Simulation summary

PET-MAD-S 1.6 (machine-learned potential) run on Li2SbNbO6 (space group R-3) finished: frequency of the lowest Γ-point optical mode (negative values denote imaginary frequencies) = 102.7 cm-1
rev-vdW-DF2 run on TaSi (space group Fm-3m) finished: DOS near EF (about ±0.2 eV) = 0.587 states/eV per atom, average electron speed at the Fermi level = 6.455 10⁵ m/s